Relaxed structures from a DFT study of these cases:
- a layer of atomic N on the Si-terminated NbSi2(10-12) surface; 9.8 N atoms/nm²
- subsurface interstitial N under the Si-terminated NbSi2(10-12) surface
- inward diffusion of N at the Si-terminated NbSi2(10-12) surface
- outward diffusion of N at the Si-terminated NbSi2(10-12) surface
- the transition state for diffusion of N into the Si-terminated NbSi2(10-12) surface

They can include metastable forms, forms that only their symmetry keeps from distorting, and reference structures, such as a clean host or a free molecule. Many lattices were held, and may come from another functional. Learned potentials proposed many of the starting structures, and made any amorphous part.

A slab (10 N, 24 Nb and 52 Si atoms), relaxed in rev-vdW-DF2 with the first 24 atoms held:
86
Lattice="9.6135 0 0 0 10.6258 0 0 0 23.9" pbc="T T F"
Si 1.15 6.619 5.537
Si 5.957 6.619 5.537
Si 3.553 10.208 5.5
Si 8.36 10.208 5.5
Si 2.403 2.51 5.987
Si 7.21 2.51 5.987
Si 3.657 5.579 6.362
Si 8.464 5.579 6.362
Nb 1.202 9.098 6.381
Nb 6.008 9.098 6.381
Nb 0 1.47 6.812
Nb 4.807 1.47 6.812
Nb 1.202 4.468 7.243
Nb 6.008 4.468 7.243
Si 3.657 7.987 7.262
Si 8.464 7.987 7.262
Si 2.403 0.43 7.637
Si 7.21 0.43 7.637
Si 3.553 3.358 8.124
Si 8.36 3.358 8.124
Si 1.15 6.947 8.087
Si 5.957 6.947 8.087
Si 0 9.874 8.573
Si 4.807 9.874 8.573
Si 1.259 2.296 8.925
Si 6.066 2.306 8.913
Nb 3.591 5.839 8.98
Nb 8.402 5.839 8.981
Nb 2.396 8.832 9.42
Nb 7.195 8.825 9.42
Nb 3.613 1.198 9.841
Nb 8.417 1.196 9.832
Si 1.253 4.701 9.804
Si 6.048 4.734 9.823
Si 0.002 7.808 10.238
Si 4.803 7.805 10.235
Si 8.337 3.682 10.646
Si 5.942 0.081 10.729
Si 3.546 3.692 10.669
Si 1.137 0.076 10.758
Si 2.374 6.648 11.155
Si 7.194 6.645 11.169
Nb 1.188 2.574 11.544
Nb 5.994 2.58 11.514
Si 3.632 9.681 11.598
Si 8.447 9.67 11.558
Nb 9.592 5.574 11.888
Nb 4.811 5.592 11.983
Si 3.557 1.479 12.428
Si 8.458 1.473 12.406
Nb 1.19 8.559 12.463
Nb 5.976 8.556 12.493
Si 2.357 4.6 12.718
Si 7.215 4.553 12.786
Si 5.931 0.457 13.253
Si 3.525 7.499 13.276
Si 8.488 7.455 13.311
Si 1.088 0.309 13.532
Si 4.72 3.391 13.558
Si 9.548 3.432 13.568
Si 1.193 6.407 14.143
Si 6.163 6.309 14.23
Nb 8.221 10.006 14.151
Nb 3.613 10.058 14.243
Nb 7.256 2.275 14.575
Nb 2.407 2.368 14.742
Nb 8.555 5.278 14.933
Nb 3.54 5.254 14.962
Si 5.983 8.633 15.098
N 3.677 1.027 15.594
N 8.181 0.951 15.615
Si 5.01 2.076 15.62
Si 3.242 7.851 15.702
N 5.341 5.751 15.752
N 7.5 8.88 15.824
N 2.32 4.129 15.931
N 4.57 8.936 15.964
Si 0.175 0.65 16.085
Si 8.66 7.636 16.107
Si 0.631 3.769 16.261
Si 6.544 4.57 16.288
N 1.003 2.078 16.388
N 5.96 3.016 16.636
N 0.266 8.488 16.951
N 0.6 9.927 17.045
Si 1.885 8.779 17.572

A slab (10 N, 24 Nb and 52 Si atoms), relaxed in rev-vdW-DF2 with the first 24 atoms held:
86
Lattice="9.6135 0 0 0 10.6258 0 0 0 23.9" pbc="T T F"
Si 1.15 6.619 5.537
Si 5.957 6.619 5.537
Si 3.553 10.208 5.5
Si 8.36 10.208 5.5
Si 2.403 2.51 5.987
Si 7.21 2.51 5.987
Si 3.657 5.579 6.362
Si 8.464 5.579 6.362
Nb 1.202 9.098 6.381
Nb 6.008 9.098 6.381
Nb 0 1.47 6.812
Nb 4.807 1.47 6.812
Nb 1.202 4.468 7.243
Nb 6.008 4.468 7.243
Si 3.657 7.987 7.262
Si 8.464 7.987 7.262
Si 2.403 0.43 7.637
Si 7.21 0.43 7.637
Si 3.553 3.358 8.124
Si 8.36 3.358 8.124
Si 1.15 6.947 8.087
Si 5.957 6.947 8.087
Si 0 9.874 8.573
Si 4.807 9.874 8.573
Si 1.262 2.293 8.87
Si 6.063 2.301 8.926
Nb 3.593 5.837 8.978
Nb 8.396 5.835 8.986
Nb 2.398 8.826 9.425
Nb 7.195 8.821 9.423
Nb 8.428 1.199 9.817
Si 1.248 4.713 9.813
Si 6.04 4.724 9.823
Nb 3.594 1.191 9.876
Si 9.61 7.797 10.208
Si 4.814 7.806 10.254
Si 1.143 0.082 10.736
Si 3.548 3.681 10.673
Si 8.332 3.689 10.657
Si 5.933 0.063 10.752
Si 2.389 6.636 11.156
Si 7.193 6.627 11.189
Nb 1.17 2.593 11.453
Nb 5.988 2.571 11.532
Si 3.647 9.645 11.605
Si 8.451 9.653 11.562
Nb 4.82 5.569 12.002
Nb 9.61 5.572 11.964
Si 8.308 1.436 12.358
Nb 1.182 8.56 12.417
Si 3.675 1.438 12.495
Nb 5.973 8.535 12.536
Si 2.412 4.624 12.699
Si 7.194 4.567 12.817
Si 5.947 0.422 13.303
Si 3.551 7.445 13.303
Si 8.436 7.446 13.353
Si 1.122 0.342 13.581
N 1.126 2.15 13.61
Si 4.705 3.362 13.62
Si 9.446 3.363 13.595
Si 1.201 6.36 14.2
Nb 8.36 9.942 14.173
Nb 3.563 9.977 14.244
Si 6.159 6.288 14.268
Nb 7.273 2.276 14.616
Nb 2.549 2.281 15.034
Nb 3.494 5.177 15.026
Nb 8.579 5.279 15.001
Si 1.427 8.725 14.97
Si 5.833 8.69 15.162
N 8.192 0.962 15.633
Si 5.134 1.912 15.707
N 3.787 0.911 15.761
N 5.341 5.704 15.764
Si 3.296 7.655 15.86
N 7.271 9.019 15.923
Si 0.176 0.529 15.993
N 0.166 9.339 16.042
N 2.297 4.054 16.09
Si 8.552 7.907 16.058
N 4.45 8.875 16.09
Si 6.559 4.558 16.328
Si 0.616 3.629 16.423
N 1.021 1.902 16.535
N 6.038 2.976 16.64

A slab (10 N, 24 Nb and 52 Si atoms), relaxed in rev-vdW-DF2 with the first 24 atoms held:
86
Lattice="9.6135 0 0 0 10.6258 0 0 0 23.9" pbc="T T F"
Si 1.15 6.619 5.537
Si 5.957 6.619 5.537
Si 3.553 10.208 5.5
Si 8.36 10.208 5.5
Si 2.403 2.51 5.987
Si 7.21 2.51 5.987
Si 3.657 5.579 6.362
Si 8.464 5.579 6.362
Nb 1.202 9.098 6.381
Nb 6.008 9.098 6.381
Nb 0 1.47 6.812
Nb 4.807 1.47 6.812
Nb 1.202 4.468 7.243
Nb 6.008 4.468 7.243
Si 3.657 7.987 7.262
Si 8.464 7.987 7.262
Si 2.403 0.43 7.637
Si 7.21 0.43 7.637
Si 3.553 3.358 8.124
Si 8.36 3.358 8.124
Si 1.15 6.947 8.087
Si 5.957 6.947 8.087
Si 0 9.874 8.573
Si 4.807 9.874 8.573
Si 1.266 2.315 8.914
Si 6.064 2.307 8.928
Nb 3.595 5.838 8.978
Nb 8.391 5.834 8.983
Nb 2.405 8.813 9.423
Nb 7.187 8.832 9.419
Nb 8.415 1.201 9.838
Si 1.243 4.719 9.811
Si 6.05 4.732 9.83
Nb 3.619 1.201 9.85
Si 4.812 7.809 10.247
Si 9.59 7.798 10.182
Si 1.172 0.101 10.61
Si 3.552 3.7 10.669
Si 8.342 3.695 10.668
Si 5.939 0.088 10.756
Si 2.416 6.608 11.15
Si 7.193 6.645 11.187
Nb 1.2 2.578 11.546
Nb 5.983 2.591 11.544
Si 3.627 9.701 11.62
Si 8.422 9.653 11.55
Nb 9.608 5.603 11.934
Nb 4.832 5.581 12.008
Nb 1.182 8.521 12.336
Si 8.446 1.49 12.414
Si 3.575 1.524 12.452
Nb 5.986 8.569 12.53
Si 2.408 4.576 12.754
Si 7.239 4.56 12.835
Si 0.919 0.352 13.048
Si 5.937 0.473 13.324
Si 3.578 7.495 13.269
Si 8.438 7.458 13.355
Si 4.748 3.426 13.613
Si 0.011 3.457 13.635
Nb 8.291 9.93 14.144
Si 1.223 6.335 14.165
Si 6.188 6.339 14.241
Nb 3.482 10.15 14.346
Nb 7.328 2.307 14.628
N 1.579 0.553 14.666
Nb 2.504 2.411 14.925
Si 1.395 8.679 14.86
Nb 3.567 5.279 15.012
Nb 8.607 5.33 14.988
Si 5.874 8.739 15.135
N 8.401 0.996 15.491
Si 5.128 2.098 15.7
N 3.793 1.095 15.788
N 5.399 5.814 15.78
Si 3.302 7.744 15.843
N 0.193 9.384 15.935
Si 0.376 0.611 15.974
N 4.446 9.016 15.986
N 7.285 9.028 15.962
N 2.367 4.168 16.061
Si 8.605 7.958 16.069
Si 0.671 3.755 16.397
Si 6.609 4.669 16.351
N 1.065 2.068 16.597
N 6.106 3.079 16.643
